{"formula": "P-4m2 Si3Ge with 7.5×10²⁰ Cd atoms/cm³ occupying 2.08% of the Si positions", "case": "chemically ordered alloy, supercell of neutral dopants, mm2 dopant site with 2 Si and 2 Ge nearest neighbors, lattice constants from undoped r2SCAN", "xc": "DFT-r2SCAN", "remark": "not checked against measurements; another form is close in energy, and other methods may prefer it", "c-axis lattice strain upon cell relaxation [%]": 0.484, "in-plane lattice strain (⊥ c) on relaxing the cell [%]": 0.131, "linear lattice strain per unit dopant concentration [Å3]": 3.30, "computed change in Eg due only to the lattice strain from the dopants [eV]": -0.001}